Relaxed structures from a DFT study of these cases:
- an As vacancy with added 2 H near the interface of Al2O3 on Ga-terminated GaAs(001)
- an As vacancy near the interface of Al2O3 on Ga-terminated GaAs(001)

They can include metastable forms and reference structures, such as a clean host or a free molecule. Learned potentials proposed many of the starting structures, and made any amorphous part.

A periodic cell (Al56As47Ga56H4O95, charge -3), relaxed in r2SCAN:
258
Lattice="11.3358 0 0 0 11.3358 0 -0.0466 0.1965 31.2178" pbc="T T T"
O 1.736 4.089 0.233
Ga 8.66 8.707 0.155
Ga 2.579 8.831 0.223
Ga 8.163 2.753 0.269
Ga 5.793 5.509 0.33
Ga 0.134 11.262 0.307
Ga 5.265 0.475 0.483
Ga 2.859 2.908 0.983
As 9.813 4.296 1.381
As 1.261 7.162 1.463
As 7.063 7.266 1.483
As 4.1 10.057 1.699
As 9.898 10.061 1.726
As 1.333 1.334 1.909
As 6.959 1.459 1.869
As 4.365 4.443 1.955
Ga 8.447 5.73 2.932
Ga 11.204 2.952 3.005
Ga 2.68 5.837 3.043
Ga 5.599 8.595 3.008
Ga 11.285 8.526 3.057
Ga 8.439 0.029 3.191
Ga 5.682 2.953 3.342
Ga 2.769 11.337 3.304
As 1.31 4.337 4.442
As 9.836 7.112 4.443
As 9.825 1.545 4.508
As 4.148 7.217 4.462
As 6.992 9.941 4.515
As 4.182 1.493 4.618
As 7.116 4.419 4.576
As 1.306 9.91 4.589
Ga 11.224 0.07 5.938
Ga 11.238 5.715 5.917
Ga 5.561 5.782 5.918
Ga 8.416 8.513 5.924
Ga 5.604 0.042 5.985
Ga 2.698 2.92 5.955
Ga 8.443 2.923 5.999
Ga 2.762 8.55 5.996
As 4.152 4.336 7.327
As 9.811 9.967 7.333
As 1.297 1.474 7.364
As 7.005 1.484 7.368
As 9.851 4.323 7.39
As 1.315 7.123 7.352
As 6.979 7.15 7.367
As 4.177 9.977 7.379
Ga 5.543 2.888 8.776
Ga 11.2 2.858 8.828
Ga 2.734 5.724 8.786
Ga 8.38 5.704 8.806
Ga 5.586 8.575 8.821
Ga 11.239 8.556 8.785
Ga 2.716 11.366 8.79
Ga 8.412 11.386 8.797
As 4.132 1.456 10.18
As 1.311 4.292 10.165
As 6.973 4.256 10.203
As 4.133 7.157 10.196
As 9.796 7.15 10.184
As 1.3 9.968 10.212
As 7.011 9.986 10.215
As 9.798 1.429 10.255
Ga 5.586 0.077 11.637
Ga 2.672 2.843 11.595
Ga 5.553 5.709 11.579
Ga 11.223 5.71 11.579
Ga 8.293 2.764 11.711
Ga 2.703 8.555 11.666
Ga 8.466 8.608 11.682
Ga 11.16 11.283 11.721
As 4.071 4.308 12.929
As 9.814 4.252 12.947
As 1.271 1.465 13.048
As 6.946 7.152 12.955
As 4.165 9.991 13.024
As 1.256 7.103 13.051
As 6.918 1.361 13.213
As 9.669 10.063 13.226
Ga 8.421 5.728 14.277
Ga 5.384 2.892 14.388
Ga 2.653 5.604 14.423
Ga 2.822 0.157 14.452
Ga 11.138 2.865 14.491
Ga 5.497 8.485 14.467
Ga 11.208 8.616 14.452
Ga 7.74 10.984 15.122
H 6.616 9.358 15.22
As 6.959 4.345 15.584
As 9.732 1.328 15.774
As 4.037 7.015 15.803
As 9.763 7.067 15.836
As 1.533 9.936 15.779
As 1.23 4.278 15.942
As 4.04 1.619 16.019
Ga 8.229 2.83 16.93
Ga 0.149 0.175 16.991
Ga 5.988 0.319 17.04
Ga 5.684 5.752 17.069
Ga 0.106 5.983 17.306
Ga 2.754 8.375 17.427
Ga 2.325 2.722 17.549
Ga 8.315 8.045 17.52
H 7.944 9.553 17.638
O 6.701 7.112 17.948
O 1.001 7.622 17.883
O 6.887 1.892 17.993
H 5.044 4.734 18.139
O 1.222 1.261 18.2
O 8.725 3.712 18.481
O 11.147 10.382 18.464
O 4.292 8.346 18.605
O 4.864 11.098 18.561
Al 11.282 8.678 18.85
O 11.279 5.081 18.934
O 9.674 7.81 18.949
O 2.792 3.883 18.98
O 2.271 10.047 19.278
Al 7.562 2.497 19.533
Al 5.881 7.642 19.508
Al 1.11 11.335 19.549
Al 10.048 3.903 19.69
Al 3.953 9.751 19.664
Al 5.32 0.732 19.895
Al 4.42 4.009 19.995
Al 1.417 4.743 20.082
O 6.421 3.82 20.155
O 6.993 0.72 20.32
O 5.024 6.13 20.251
O 1.928 6.582 20.28
O 9.132 2.371 20.386
O 0.346 3.182 20.386
O 7.425 6.95 20.395
O 4.425 2.171 20.515
O 6.152 9.267 20.456
Al 8.987 7.665 20.59
O 0.118 8.64 20.648
Al 7.253 5.26 20.817
O 10.942 11.338 20.791
O 9.088 4.963 20.89
O 1.908 0.927 21.028
Al 3.527 6.721 20.987
O 3.83 8.476 21.122
O 8.825 9.368 21.087
O 4.385 10.99 21.079
O 3.185 4.644 21.238
Al 7.4 10.485 21.168
Al 9.77 1.163 21.371
Al 0.654 7.087 21.425
Al 10.478 9.83 21.574
Al 3.522 1.113 21.661
Al 0.944 2.234 21.698
O 0.382 5.308 21.69
O 9.967 7.163 22.081
Al 5.061 9.315 22.133
O 8.624 0.242 22.24
Al 10.054 5.288 22.402
O 6.81 5.266 22.551
O 10.804 1.856 22.659
O 6.516 10.347 22.825
O 2.122 2.866 22.858
O 3.567 6.576 22.884
Al 2.985 4.535 22.999
O 1.101 7.705 23.046
O 6.044 7.907 23.017
O 6.715 2.156 23.241
O 9.065 3.892 23.342
Al 5.41 6.221 23.289
O 10.782 9.726 23.33
O 4.016 0.9 23.365
Al 7.274 3.839 23.499
O 4.643 4.404 23.595
O 3.755 9.46 23.552
Al 7.681 0.377 23.731
Al 10.699 7.652 23.818
Al 2.71 7.957 23.76
Al 9.876 2.487 24.017
Al 7.132 8.917 24.049
O 10.673 5.859 24.051
Al 5.347 1.673 24.215
O 1.526 0.747 24.275
Al 3.101 10.95 24.39
Al 0.408 10.729 24.456
Al 1.563 2.647 24.603
O 2.061 4.523 24.579
O 8.247 10.23 24.587
O 8.802 7.845 24.677
O 8.777 1.429 24.841
O 11.181 3.12 24.995
O 1.792 9.75 24.997
O 5.306 6.318 25.054
O 6.423 0.547 25.18
O 6.825 4.236 25.152
Al 5.008 4.49 25.369
Al 10.904 4.841 25.415
O 4.68 2.68 25.478
O 2.385 7.243 25.471
Al 9.506 9.418 25.478
O 11.052 8.208 25.571
O 6.115 8.992 25.6
O 10.632 10.819 25.812
O 3.998 11.436 25.888
Al 2.278 5.524 26.025
Al 1.37 8.518 26.197
O 9.41 5.153 26.339
Al 5.865 7.368 26.311
Al 5.65 10.566 26.33
Al 7.799 1.187 26.397
O 2.049 2.35 26.369
Al 8.978 7.138 26.48
Al 3.717 1.761 26.571
O 3.788 4.903 26.649
Al 7.614 4.601 26.7
O 0.655 5.282 26.756
O 7.353 6.539 26.793
O 7.937 2.814 27.04
O 8.899 8.952 27.082
Al 10.548 11.116 27.539
O 6.684 0.19 27.589
O 4.641 7.268 27.578
O 2.099 9.055 27.739
O 9.082 0.709 27.791
Al 0.877 2.332 27.754
O 6.082 4.558 27.804
O 4.829 9.879 27.812
O 0.71 0.588 28.005
O 10.688 3.188 27.988
O 9.949 6.95 27.985
Al 10.413 5.211 28.098
O 4.364 1.712 28.19
Al 4.54 5.57 28.259
Al 9.028 2.682 28.429
Al 3.758 8.574 28.368
O 11.018 9.734 28.507
Al 4.848 11.35 28.743
O 8.655 4.542 28.765
Al 9.664 8.58 28.754
Al 1.435 10.385 28.903
O 1.876 2.87 29.101
O 3.065 5.406 29.121
Al 7.703 11.479 29.2
Al 6.976 4.886 29.297
O 3.035 11.325 29.263
Al 3.151 1.75 29.513
O 0.119 5.379 29.573
O 5.709 6.066 29.732
O 8.425 9.862 29.695
Al 1.731 4.604 29.783
O 8.291 1.865 29.867
O 3.523 8.51 30.045
O 6.016 11.47 30.064
H 10.781 0.961 30.382
O 9.784 7.744 30.453
O 1.191 10.164 30.684
O 6.896 4.223 30.916
O 3.947 1.986 31.04
Ga 10.86 6.277 31.14

A periodic cell (Al56As47Ga56H4O95, charge -2, net moment 1 μB), relaxed in r2SCAN:
258
Lattice="11.3358 0 0 0 11.3358 0 -0.0466 0.1965 31.2178" pbc="T T T"
O 1.728 4.086 0.234
Ga 8.655 8.698 0.156
Ga 2.573 8.824 0.227
Ga 8.155 2.743 0.269
Ga 5.784 5.503 0.329
Ga 0.122 11.255 0.31
Ga 5.257 0.47 0.482
Ga 2.849 2.902 0.979
As 9.802 4.293 1.383
As 1.251 7.157 1.469
As 7.05 7.265 1.484
As 4.089 10.057 1.701
As 9.881 10.058 1.733
As 1.319 1.333 1.91
As 6.946 1.457 1.874
As 4.351 4.44 1.955
Ga 8.437 5.732 2.928
Ga 11.194 2.955 3.004
Ga 2.67 5.836 3.048
Ga 5.587 8.597 3.01
Ga 11.273 8.526 3.059
Ga 8.424 0.032 3.201
Ga 5.671 2.956 3.341
Ga 2.757 11.339 3.301
As 9.821 7.117 4.448
As 9.813 1.552 4.511
As 1.296 4.341 4.45
As 4.133 7.221 4.466
As 6.97 9.947 4.529
As 4.168 1.498 4.617
As 7.103 4.425 4.574
As 1.292 9.916 4.588
Ga 11.214 0.081 5.934
Ga 11.227 5.728 5.921
Ga 5.552 5.79 5.915
Ga 8.404 8.521 5.927
Ga 5.583 0.055 5.995
Ga 2.691 2.929 5.955
Ga 8.434 2.936 5.995
Ga 2.747 8.562 5.995
As 4.141 4.349 7.326
As 9.799 9.982 7.331
As 1.284 1.488 7.366
As 6.995 1.499 7.366
As 9.837 4.336 7.394
As 1.301 7.139 7.357
As 6.963 7.162 7.372
As 4.146 9.994 7.393
Ga 2.692 0.057 8.81
Ga 8.401 0.064 8.79
Ga 5.534 2.904 8.771
Ga 11.197 2.879 8.826
Ga 2.726 5.742 8.781
Ga 8.373 5.727 8.807
Ga 5.566 8.589 8.821
Ga 11.221 8.575 8.786
As 4.123 1.481 10.184
As 9.786 1.45 10.248
As 1.303 4.316 10.164
As 6.957 4.284 10.201
As 4.115 7.176 10.2
As 9.782 7.173 10.194
As 1.263 9.99 10.233
As 6.995 10.003 10.207
Ga 5.57 0.086 11.625
Ga 2.669 2.879 11.593
Ga 5.541 5.736 11.584
Ga 11.222 5.737 11.577
Ga 8.304 2.81 11.688
Ga 2.684 8.576 11.668
Ga 8.427 8.623 11.679
Ga 11.132 11.332 11.745
As 4.054 4.35 12.94
As 9.817 4.281 12.947
As 1.281 1.492 13.048
As 6.928 7.176 12.971
As 4.161 10 13.017
As 1.24 7.131 13.057
As 6.899 1.419 13.166
As 9.636 10.062 13.239
Ga 8.422 5.757 14.273
Ga 2.819 0.156 14.437
Ga 5.387 2.934 14.375
Ga 2.671 5.675 14.448
Ga 11.165 2.906 14.477
Ga 5.471 8.5 14.484
Ga 11.189 8.625 14.472
Ga 7.783 11.16 15.058
H 6.514 9.389 15.288
As 6.949 4.384 15.572
As 9.76 1.396 15.797
As 9.768 7.068 15.85
As 1.517 9.956 15.767
As 1.263 4.29 15.939
As 3.991 7.104 15.868
As 4.057 1.63 15.992
Ga 8.249 2.906 16.919
Ga 0.16 0.188 16.99
Ga 6.017 0.413 17.018
Ga 5.648 5.776 17.052
Ga 0.131 5.983 17.316
Ga 8.293 8.034 17.52
Ga 2.348 2.725 17.564
Ga 2.704 8.527 17.572
H 7.928 9.545 17.627
O 0.974 7.643 17.897
O 6.936 1.901 17.959
O 6.716 7.076 17.959
H 5.046 4.719 18.101
O 1.263 1.241 18.194
O 8.744 3.736 18.484
O 11.2 10.365 18.462
O 4.969 11.123 18.527
O 4.36 8.339 18.607
O 11.3 5.08 18.938
Al 11.217 8.656 18.852
O 2.812 3.897 18.969
O 9.629 7.801 18.965
O 2.392 10.014 19.162
Al 7.593 2.494 19.523
Al 5.879 7.604 19.507
Al 1.169 11.285 19.524
Al 10.077 3.9 19.691
Al 4.091 9.745 19.673
Al 5.337 0.771 19.889
Al 4.434 4.056 19.992
O 6.447 3.812 20.136
Al 1.438 4.74 20.099
O 4.986 6.079 20.225
O 7.013 0.741 20.307
O 1.93 6.593 20.279
O 9.168 2.357 20.358
O 0.377 3.172 20.38
O 7.399 6.929 20.422
O 6.143 9.272 20.437
O 4.431 2.197 20.509
Al 8.959 7.655 20.614
O 0.123 8.643 20.638
Al 7.286 5.227 20.828
O 10.96 11.32 20.782
O 9.107 4.952 20.892
O 1.932 0.883 21
Al 3.522 6.721 20.999
O 4.406 11.015 21.044
O 3.862 8.47 21.119
O 8.818 9.363 21.089
O 3.156 4.637 21.238
Al 7.399 10.493 21.165
Al 9.786 1.147 21.358
Al 0.652 7.084 21.422
Al 10.477 9.823 21.577
Al 3.537 1.125 21.659
Al 0.96 2.194 21.678
O 0.387 5.304 21.687
O 9.969 7.157 22.08
O 8.63 0.24 22.231
Al 5.081 9.283 22.163
Al 10.066 5.275 22.409
O 10.818 1.841 22.645
O 6.815 5.24 22.551
O 2.146 2.82 22.841
O 6.523 10.334 22.819
O 3.579 6.574 22.882
Al 2.986 4.506 22.996
O 1.105 7.696 23.041
O 6.065 7.887 23.02
O 6.719 2.136 23.243
O 9.072 3.873 23.338
Al 5.416 6.2 23.295
O 10.787 9.711 23.329
O 4.031 0.873 23.357
Al 7.281 3.817 23.507
O 4.645 4.394 23.589
O 3.769 9.441 23.551
Al 7.692 0.362 23.732
Al 10.707 7.641 23.822
Al 2.709 7.945 23.771
Al 9.885 2.465 24.008
O 10.677 5.847 24.052
Al 7.154 8.891 24.062
Al 5.355 1.646 24.22
O 1.534 0.721 24.27
Al 3.111 10.931 24.386
Al 0.417 10.705 24.46
Al 1.568 2.62 24.596
O 2.063 4.493 24.567
O 8.262 10.214 24.579
O 8.802 7.83 24.681
O 8.785 1.413 24.84
O 11.187 3.101 24.986
O 1.804 9.721 24.989
O 5.308 6.302 25.057
O 6.434 0.526 25.183
O 6.825 4.219 25.154
Al 5.008 4.472 25.368
Al 10.898 4.82 25.415
O 4.679 2.662 25.471
O 2.382 7.219 25.47
Al 9.513 9.404 25.485
O 11.056 8.197 25.57
O 6.124 8.975 25.602
O 10.642 10.802 25.817
O 4.006 11.421 25.883
Al 2.275 5.497 26.018
Al 1.374 8.498 26.202
O 9.408 5.139 26.34
Al 5.864 7.352 26.316
Al 5.656 10.549 26.335
Al 7.804 1.171 26.4
O 2.048 2.329 26.365
Al 8.974 7.122 26.486
Al 3.718 1.744 26.569
O 3.786 4.882 26.645
Al 7.611 4.585 26.705
O 0.654 5.259 26.751
O 7.35 6.523 26.799
O 7.936 2.798 27.041
O 8.899 8.938 27.085
Al 10.551 11.104 27.544
O 6.686 0.175 27.593
O 4.635 7.253 27.578
O 2.099 9.042 27.741
O 9.084 0.696 27.795
Al 0.876 2.321 27.752
O 6.076 4.543 27.807
O 4.828 9.863 27.815
O 0.712 0.576 28.012
O 10.686 3.176 27.989
O 9.949 6.935 27.988
Al 10.409 5.195 28.099
O 4.361 1.695 28.189
Al 4.534 5.554 28.256
Al 9.026 2.668 28.431
Al 3.756 8.558 28.372
O 11.017 9.722 28.514
Al 4.845 11.334 28.746
O 8.649 4.528 28.766
Al 9.664 8.567 28.757
Al 1.434 10.373 28.909
O 1.875 2.86 29.101
O 3.059 5.396 29.119
Al 7.7 11.466 29.203
Al 6.97 4.875 29.298
O 3.035 11.311 29.271
Al 3.149 1.738 29.511
O 0.113 5.368 29.576
O 5.703 6.055 29.732
O 8.422 9.849 29.7
Al 1.726 4.594 29.781
O 8.288 1.854 29.871
O 3.516 8.499 30.051
O 6.012 11.46 30.069
H 10.768 0.95 30.384
O 9.781 7.733 30.461
O 1.185 10.158 30.693
O 6.89 4.218 30.922
O 3.939 1.98 31.041
Ga 10.856 6.265 31.141

A periodic cell (Al56As47Ga56H4O95, net moment 1 μB), relaxed in r2SCAN:
258
Lattice="11.3358 0 0 0 11.3358 0 -0.0466 0.1965 31.2178" pbc="T T T"
O 1.728 4.102 0.246
Ga 8.648 8.708 0.158
Ga 2.569 8.836 0.226
Ga 8.154 2.746 0.268
Ga 5.78 5.516 0.338
Ga 0.115 11.268 0.31
Ga 5.254 0.479 0.468
Ga 2.852 2.907 0.968
As 9.797 4.304 1.39
As 1.245 7.171 1.473
As 7.041 7.283 1.495
As 4.083 10.073 1.702
As 9.87 10.074 1.737
As 1.315 1.35 1.909
As 6.937 1.466 1.873
As 4.343 4.451 1.958
Ga 8.431 5.749 2.92
Ga 11.194 2.976 2.995
Ga 2.663 5.851 3.038
Ga 11.265 8.545 3.049
Ga 5.577 8.62 3.009
Ga 8.416 0.052 3.197
Ga 2.751 0.021 3.293
Ga 5.67 2.972 3.331
As 9.813 7.14 4.448
As 9.806 1.576 4.51
As 1.288 4.365 4.457
As 4.121 7.241 4.467
As 6.955 9.979 4.539
As 4.161 1.521 4.614
As 7.096 4.444 4.572
As 1.282 9.938 4.584
Ga 11.208 0.106 5.914
Ga 2.691 2.957 5.939
Ga 5.545 5.812 5.895
Ga 11.221 5.76 5.912
Ga 8.393 8.547 5.907
Ga 5.571 0.093 5.996
Ga 8.43 2.964 5.983
Ga 2.732 8.585 5.983
As 4.132 4.384 7.325
As 9.786 10.011 7.319
As 1.282 1.513 7.351
As 6.978 1.552 7.378
As 9.827 4.369 7.394
As 1.288 7.173 7.369
As 6.953 7.186 7.36
As 4.133 10.014 7.392
Ga 2.69 0.092 8.783
Ga 8.383 0.092 8.751
Ga 11.211 2.919 8.788
Ga 5.529 2.973 8.781
Ga 2.724 5.777 8.77
Ga 8.364 5.768 8.786
Ga 5.549 8.598 8.8
Ga 11.19 8.609 8.773
As 4.12 1.515 10.171
As 9.769 1.5 10.196
As 1.302 4.353 10.157
As 6.927 4.401 10.238
As 4.112 7.199 10.22
As 9.756 7.201 10.207
As 1.26 10.014 10.216
As 6.985 10.019 10.181
Ga 5.544 0.079 11.567
Ga 11.162 0.09 11.64
Ga 2.694 2.935 11.562
Ga 8.33 2.912 11.597
Ga 11.218 5.769 11.557
Ga 2.668 8.587 11.65
Ga 5.539 5.86 11.701
Ga 8.346 8.616 11.664
As 9.784 4.35 12.942
As 6.914 1.48 13.03
As 1.24 1.571 12.986
As 4.098 4.331 12.983
As 4.107 10.054 12.991
As 1.253 7.12 13.057
As 9.779 9.986 13.105
As 6.859 7.38 13.194
Ga 2.711 0.199 14.343
Ga 8.405 5.832 14.279
Ga 5.42 2.857 14.398
Ga 11.178 2.977 14.423
Ga 2.675 5.648 14.442
Ga 11.234 8.573 14.521
Ga 8.222 11.315 14.503
Ga 5.279 8.783 14.768
As 6.947 4.384 15.576
As 9.837 1.385 15.795
As 1.565 9.924 15.752
As 9.781 7.042 15.885
As 3.922 7.064 15.933
As 4.054 1.516 15.951
As 1.287 4.25 15.953
Ga 5.272 10.704 16.548
Ga 8.503 3.079 16.79
Ga 0.23 0.114 17.007
Ga 5.63 5.776 17.082
Ga 0.136 5.928 17.355
Ga 8.286 8.023 17.543
H 7.903 9.535 17.53
Ga 2.343 2.685 17.617
Ga 2.662 8.442 17.698
H 5.914 2.686 17.829
O 0.926 7.607 17.917
O 6.717 7.049 17.969
H 5.082 4.645 18.087
O 1.288 1.184 18.206
O 6.393 1.966 18.261
O 4.943 10.86 18.363
O 8.74 3.566 18.494
O 11.204 10.333 18.467
O 4.344 8.222 18.627
O 11.281 4.996 18.944
Al 11.177 8.629 18.878
O 2.805 3.902 18.955
O 9.589 7.786 18.974
O 2.395 9.925 19.154
Al 5.419 0.792 19.5
Al 5.883 7.529 19.548
Al 7.559 2.458 19.633
Al 1.185 11.228 19.57
Al 4.13 9.663 19.681
Al 10.094 3.826 19.759
Al 4.428 4.042 20.028
Al 1.436 4.697 20.149
O 7.054 0.654 20.17
O 6.478 3.814 20.209
O 4.951 6.016 20.227
O 4.458 2.165 20.323
O 1.916 6.567 20.285
O 9.153 2.342 20.432
O 0.392 3.103 20.413
O 7.398 6.871 20.436
O 6.158 9.187 20.412
Al 8.94 7.633 20.644
O 0.106 8.616 20.644
O 4.506 11.023 20.827
O 10.98 11.29 20.794
O 9.127 4.916 20.898
Al 7.322 5.194 20.907
O 1.988 0.841 20.997
Al 3.505 6.694 21.02
O 3.88 8.44 21.119
O 8.81 9.341 21.088
Al 7.372 10.468 21.14
O 3.123 4.583 21.251
Al 9.799 1.111 21.393
Al 0.635 7.056 21.44
Al 3.667 1.054 21.505
Al 10.463 9.797 21.598
Al 0.993 2.123 21.726
O 0.376 5.272 21.683
O 9.963 7.125 22.085
O 8.6 0.216 22.211
Al 5.113 9.199 22.188
Al 10.07 5.242 22.439
O 6.84 5.225 22.607
O 10.828 1.783 22.678
O 6.511 10.294 22.791
O 2.098 2.84 22.885
O 3.561 6.561 22.885
Al 2.961 4.49 23.026
O 1.092 7.671 23.047
O 6.081 7.837 23.028
O 4.052 0.837 23.242
O 6.711 2.117 23.228
O 9.079 3.841 23.344
Al 5.406 6.162 23.322
O 10.783 9.698 23.336
Al 7.287 3.782 23.544
O 3.779 9.415 23.519
O 4.636 4.391 23.579
Al 7.686 0.339 23.731
Al 10.7 7.618 23.846
Al 2.69 7.941 23.796
Al 9.893 2.439 24.031
O 10.681 5.823 24.064
Al 7.173 8.849 24.075
Al 5.332 1.607 24.186
O 1.55 0.701 24.263
Al 3.115 10.922 24.324
Al 0.426 10.689 24.464
Al 1.561 2.618 24.625
O 2.06 4.496 24.605
O 8.265 10.19 24.563
O 8.807 7.81 24.683
O 8.774 1.392 24.84
O 1.817 9.681 24.948
O 11.18 3.088 25.011
O 5.289 6.278 25.074
O 6.428 0.506 25.163
O 6.803 4.186 25.177
O 4.633 2.635 25.418
Al 4.987 4.444 25.372
Al 10.898 4.807 25.441
O 2.38 7.207 25.49
Al 9.517 9.395 25.493
O 11.057 8.19 25.578
O 6.123 8.953 25.595
O 10.652 10.792 25.821
O 4.006 11.409 25.821
Al 2.274 5.491 26.058
Al 1.374 8.495 26.208
O 9.399 5.134 26.349
Al 5.85 7.336 26.325
Al 5.647 10.533 26.317
Al 7.793 1.162 26.404
O 2.035 2.308 26.379
Al 3.704 1.716 26.547
Al 8.963 7.108 26.502
Al 7.599 4.574 26.723
O 3.786 4.853 26.666
O 0.647 5.253 26.779
O 7.339 6.51 26.801
O 7.935 2.788 27.046
O 8.893 8.928 27.085
O 4.625 7.244 27.587
Al 10.548 11.1 27.552
O 6.676 11.498 27.582
O 2.091 9.049 27.742
O 9.074 0.684 27.801
Al 0.869 2.318 27.771
O 6.074 4.532 27.832
O 4.807 9.861 27.792
O 0.703 0.574 28.029
O 10.68 3.173 28.004
O 9.935 6.929 28.005
Al 10.401 5.189 28.117
O 4.355 1.677 28.163
Al 4.531 5.546 28.27
Al 9.021 2.664 28.439
Al 3.746 8.555 28.372
O 11.01 9.717 28.522
Al 4.841 11.324 28.736
O 8.644 4.522 28.778
Al 9.659 8.564 28.763
Al 1.43 10.375 28.916
O 1.875 2.864 29.111
O 3.048 5.409 29.123
Al 7.696 11.461 29.197
Al 6.97 4.879 29.315
O 3.035 11.31 29.278
Al 3.154 1.74 29.498
O 0.104 5.369 29.593
O 5.7 6.061 29.745
O 8.414 9.845 29.703
Al 1.721 4.599 29.789
O 8.281 1.852 29.88
O 3.512 8.512 30.053
O 6.006 11.458 30.062
H 10.754 0.967 30.394
O 9.776 7.738 30.476
O 1.177 10.169 30.703
O 6.895 4.234 30.945
O 3.943 1.992 31.032
Ga 10.85 6.273 31.145
